DFT results

PbFCl-type BaFI | PBEsol | computed energy band gap 3.76 eV
rhombohedral perovskite AlBiO₃ | RPA@r²SCAN | ΔHf -2.33 eV/atom
ordered H₃In₀.₅Ga₀.₅NF₃ in Cm, -1% isotropic strain within the (001) plane | PBEsol | electron effective mass 0.55 m_0
IrMn₂O₄ in Imma, ordered, space group Imma, 62% unlike pairs | HSE06 (remark: not the ground state) | magnetic moment per atom 1.14 μ_B/atom
CH7P7O4 in Pc, +2% biaxial strain in the (100) plane | rVV10 | electron effective mass 2.50 m_0
SnAlLaCa in Amm2 | PET-MAD-S 1.6 (machine-learned potential) | G_VRH 27.22 GPa | Young's modulus (Voigt–Reuss–Hill average) 68.81 GPa | ν_VRH 0.264 | longitudinal acoustic velocity (polycrystalline average) 4.340 km s⁻¹ | transverse acoustic velocity vT in polycrystalline form 2.457 km s⁻¹ | Debye temperature from elastic wave velocities 262.1 K
ordered Mg₀.₅Hg₀.₅PbP₂ in I4̄ | HSE06 | computed energy band gap 0.35 eV
TaZr₄N₄ in I4/m, +1% isotropic strain within the (001) plane | BEEF-vdW | computed energy band gap 0.00 eV
WTl₄O₅ in I4 | PBEsol (remark: doubtful) | electron effective mass 0.32 m_0
SnFe₅ in Cmmm | PET-OMat-S (machine-learned potential) | bulk modulus 118 GPa
ordered Rb₀.₂₅Li₀.₇₅GaH in Pm | r2SCAN | theoretical density 2.943 g/cc | cell parameter a 6.959 angstrom | b 4.334 angstrom | cell length c 7.353 angstrom | ∠(a, c) of the conventional cell 98.09 ° | mean first-shell distance at the Li site 2.694 angstrom
SnCu₂ in P6₃/mmc | LDA (VWN) | DOS within ~0.2 eV of EF 0.302 states/eV per atom